- CdPb$_{3}$Zn$_{2}$O$_{6}$ [Cmm2, No. 35], on the lattice of CdSn3Zn2O6: evGW@r2SCAN theoretical E$_{g}$ 1.02 eV